{"formula": "C18H10FeN6Ni", "sg": "Pnnm", "case": "57Fe Mössbauer spectrum", "xc": "r²SCAN+rVV10", "δ(Fe) relative to α-Fe [mm/s]": 0.27, "quadrupole splitting (QS) at the Fe site [mm/s]": -0.43, "principal EFG component V_zz at the Fe site [×10²¹ V/m²]": -2.32, "η of the EFG at Fe": 0.88}